Computed values

wurtzite AlN (P63mc), S on N's site next to a vacancy of Al, charge 0, spin 1, about Cs symmetry, nucleus: Al with 3 N at 1.86 to 1.87 Å and 1 S at 2.25 Å, 3.83 Å from the atom with the most spin, mean of 2 alike; DD-PBE0 on HSE06 geometries (remark: the isotropic part lacks core polarization); isotropic component of the aluminum-27 hyperfine interaction 2.04 MHz; axial part b of the aluminum-27 hyperfine interaction (A∥ = A_iso + 2b) 0.80 MHz